Simulation summary

r2SCAN+rVV10 gives an otherwise bare NiSi(010) slab (Pnma, with b the smallest lattice parameter) carrying 14.2 Br adatoms per nm² (surface unit cell of 1.13 nm²) (remark: a rebuilt layer, which a real surface needn't reach; from a provisional projection; the starting surface has a lower form) a mean ICOHP per Br–Si bond, added Br with 1 Si neighbours of -6.01 eV and a mean ICOBI per Br–Si bond, added Br with 1 Si neighbors of 0.87.
r2SCAN+rVV10 predicts that a rearranged form of amorphous Si3N4 with NH2 and NH, after replacing 0.9 NH2 per nm² by Br (1.16 nm² cell) (remark: from a provisional projection; one patch of a glass that a learned potential made) has a mean ICOHP per Br–Si bond, added Br with 1 Si neighbours of -5.60 eV and a mean ICOBI per Br–Si bond, added Br with 1 Si neighbors of 0.73.
r2SCAN+rVV10 gives the otherwise clean, siloxane-terminated (0001) surface of α-quartz SiO2 at an adsorbed HBr coverage of 0.7 nm⁻² (surface unit cell of 1.44 nm²) (remark: a rebuilt layer, which a real surface needn't reach; from a provisional projection) a mean ICOHP per Br–Si bond, added Br with 1 Si neighbours of -7.70 eV and a mean ICOBI per Br–Si bond, added Br with 1 Si neighbors of 0.97.
r2SCAN+rVV10 gives initially bare Si0.5Ge0.5(100), with buckled dimers (p(2×2)), after adsorbing 13.1 Br per nm² (surface unit cell of 1.23 nm²) (remark: a rebuilt layer, which a real surface needn't reach; from a provisional projection; one random arrangement of the alloy) a mean ICOHP per Br–Si bond, added Br with 1 Si neighbours of -6.38 eV and a mean ICOBI per Br–Si bond, added Br with 1 Si neighbors of 0.92.
r2SCAN+rVV10 predicts that the H-capped Si(100)-(2×1) dimer surface, one H per dimer atom, after Br substitution of 1.7 H per square nanometre (surface unit cell of 1.18 nm²) (remark: from a provisional projection) has a mean ICOHP per Br–Si bond, added Br with 1 Si neighbours of -6.14 eV and a mean ICOBI per Br–Si bond, added Br with 1 Si neighbors of 0.90.